First-principles data

Within LDA, PbMnI4 (space group R-3m) is found to have a volume of 34.7 Å³ per atom.

ScPb2TaO6 (space group Amm2) was studied in TPSS, where its volume equals 13.8 Å³ per atom.